Simulation summary

tetragonal AlIr2Mo in P4/mmm, no. 123; r²SCAN; density of electronic states g(E) within roughly 0.2 eV on either side of the Fermi level: 0.269 states/eV per atom; mean Fermi velocity ⟨v_F⟩: 7.572 10⁵ m/s
tetragonal Ga4Na in I4/mmm, no. 139; vdW-DF; density of electronic states g(E) within roughly 0.2 eV on either side of the Fermi level: 0.315 states/eV per atom
orthorhombic TaMo2TiSi4 in Pmm2, no. 25, uniaxial ε_[010] = +3%, ε_⊥ = 0; HSE; density of electronic states g(E) within roughly 0.2 eV on either side of the Fermi level: 0.317 states/eV per atom; energy relative to the unstrained structure: 14.81 meV per atom; σ (uniaxial, tension positive): 10.53 GPa
ScCuAl2 in P4/mmm; DFT-LDA; density of electronic states g(E) within roughly 0.2 eV on either side of the Fermi level: 0.494 states/eV per atom; mean Fermi velocity ⟨v_F⟩: 5.625 10⁵ m/s
monoclinic Sb3AlNAs3 in Cm, no. 8, lattice parameters set to In3AlNAs3 values; HSE; density of electronic states g(E) within roughly 0.2 eV on either side of the Fermi level: 0.263 states/eV per atom
tetragonal CdCsSb in P4/nmm, no. 129; r2SCAN+SOC; density of electronic states g(E) within roughly 0.2 eV on either side of the Fermi level: 0.077 states/eV per atom
cubic CdNiRhSc in F-43m, no. 216; HSEsol; density of electronic states g(E) within roughly 0.2 eV on either side of the Fermi level: 0.469 states/eV per atom; mean Fermi velocity ⟨v_F⟩: 3.996 10⁵ m/s
tetragonal AlZn3Ba in I4mm, no. 107; r2SCAN+rVV10; density of electronic states g(E) within roughly 0.2 eV on either side of the Fermi level: 0.563 states/eV per atom
rhombohedral SnAg2Au3 in R32, no. 155, lattice parameters set to Au3In2Sn values; TM (remark: doubtful: it relaxed to a cell whose proportions differ from the given one's by over 8%); density of electronic states g(E) within roughly 0.2 eV on either side of the Fermi level: 0.355 states/eV per atom
tetragonal OsSc2Zn3 in P4/mmm, no. 123; LDA (VWN) (remark: doubtful); density of electronic states g(E) within roughly 0.2 eV on either side of the Fermi level: 0.371 states/eV per atom
Ta2Nb3CN4 in P-6m2; HSE; density of electronic states g(E) within roughly 0.2 eV on either side of the Fermi level: 0.203 states/eV per atom
C15 Zn2Mg; r²SCAN; density of electronic states g(E) within roughly 0.2 eV on either side of the Fermi level: 0.208 states/eV per atom; Drude plasma energy ħω_p averaged over directions: 6.331 eV; orientation-averaged ρλ product: 15.10 10⁻¹⁶ Ω m²
tetragonal Al2Co3Nb in P4/mmm, no. 123, under 5 GPa; GGA-PBEsol; density of electronic states g(E) within roughly 0.2 eV on either side of the Fermi level: 0.502 states/eV per atom
orthorhombic Ni4CoMn in Pmm2, no. 25, under 20 GPa; rVV10; density of electronic states g(E) within roughly 0.2 eV on either side of the Fermi level: 1.454 states/eV per atom; spin polarisation near the Fermi level: -9.08 %; highest spin magnetic moment among all atomic sites: 2.049 μB
cubic NbCr in Pm-3m, no. 221; r²SCAN; density of electronic states g(E) within roughly 0.2 eV on either side of the Fermi level: 0.862 states/eV per atom; mean Fermi velocity ⟨v_F⟩: 5.429 10⁵ m/s
monoclinic CSi3 in Cm, no. 8; DFT-LDA; density of electronic states g(E) within roughly 0.2 eV on either side of the Fermi level: 0.109 states/eV per atom
hexagonal ordered Mg0.5Zn1.5Cu in P6/mmm, no. 191; rev-vdW-DF2; density of electronic states g(E) within roughly 0.2 eV on either side of the Fermi level: 0.277 states/eV per atom
tetragonal GaPdBa in P4/nmm, no. 129; HISS; density of electronic states g(E) within roughly 0.2 eV on either side of the Fermi level: 0.507 states/eV per atom
rhombohedral ordered In0.8Ga0.2As0.2Sb0.8 in R3m, no. 160, under 6 GPa; r²SCAN; density of electronic states g(E) within roughly 0.2 eV on either side of the Fermi level: 0.022 states/eV per atom
Sr5Al in R32, on the lattice of Sr5Mg; MS-B86bl (remark: doubtful: the average over energy may be far from the value at the Fermi level itself, and can even change the other way); density of electronic states g(E) within roughly 0.2 eV on either side of the Fermi level: 1.200 states/eV per atom
BaMgAl3 in I-4m2, +2% uniaxial strain along [100]; GGA-PBEsol; density of electronic states g(E) within roughly 0.2 eV on either side of the Fermi level: 0.371 states/eV per atom; energy relative to the unstrained structure: 2.164 meV per atom; σ (uniaxial, tension positive): 1.412 GPa
orthorhombic TiTaC2 in Pmmn, no. 59; GGA-PBEsol; density of electronic states g(E) within roughly 0.2 eV on either side of the Fermi level: 0.290 states/eV per atom
tetragonal GaCuNi2 in P4/mmm, no. 123, under +6.75% shear between [110] and [001]; HSE; density of electronic states g(E) within roughly 0.2 eV on either side of the Fermi level: 0.225 states/eV per atom; energy relative to the unstrained structure: 18.41 meV per atom; stress in shear: 7.594 GPa
orthorhombic CoSi in Immm, no. 71, under +1.12% shear between [010] and [001]; DFT-LDA; density of electronic states g(E) within roughly 0.2 eV on either side of the Fermi level: 0.554 states/eV per atom; mean Fermi velocity ⟨v_F⟩: 3.064 10⁵ m/s